Calculated properties

According to HSE06, Fe2BiSbO8 in Immm (remark: not the ground state; doubtful: the cell and its end members may not have kept one structure) has an energy of mixing from FeBiO4 and FeSbO4 in the Cmmm structure of 3.544 meV/atom.